Compound  System  Functional  Remark  Polar displacement in the film's middle as a share of the bulk's (along the bulk's direction) [%]  Polar displacement of the cations relative to the anions in the film's middle (in-plane magnitude) [Å]  Polar displacement of the cations relative to the anions in the film's middle (out-of-plane magnitude) [Å]
polar o-phase (Pca21) ZrO2 (010) film with 6 layers of metal ions and vacuum on both sides  polar axis along c, 2 NH3 adsorbed on each surface per 27 Å² cell  r²SCAN+rVV10  not checked against measurements  105  0.303  0.000
polar o-phase (Pca21) Hf0.5Zr0.5O2 (110) film with 8 layers of metal ions and vacuum on both sides  polarization along the c axis, alternating Hf/Zr layers, coverage of 1 HCl per 37 Å² on each surface  r²SCAN+rVV10  not checked against measurements  92  0.265  0.000
6-cation-layer free-standing (10-10) slab of hexagonal wurtzite AlN (P63mc)  2×1 supercell, 1 NH3 adsorbed on each surface per 31 Å² cell  r²SCAN+rVV10  not checked against measurements  100  0.588  0.000
polar o-phase (Pca21) HfO2 (010) film with 6 layers of metal ions and vacuum on both sides  c-axis polarization, NH-for-O substitution on both sides of the slab (2 per side, cell area 26 Å²)  r²SCAN+rVV10  not checked against measurements  90  0.258  0.000